Simulation summary

According to r2SCAN meta-GGA, C8 Ge1 Si7 [P3m1, #156] (+1% uniaxial strain parallel to [0001]) has a lattice parameter along the a axis of 3.094 angstrom, a unit cell dimension c of 20.48 angstrom, a mass density of 3.572 g/cc, a mean NN distance of 1.896 angstrom, a shortest center-to-vertex distance in the Ge coordination polyhedron of 1.926 angstrom and a longest Ge bond length in the first coordination shell of 2.008 angstrom.

According to DFT (PBEsol), In8 S4 Se1 Te3 [Cmm2, #35] has a lattice parameter along the a axis of 6.761 angstrom, a b of 11.43 angstrom, a unit cell dimension c of 11.21 angstrom, a mass density of 5.782 g/cc and a mean NN distance of 2.762 angstrom.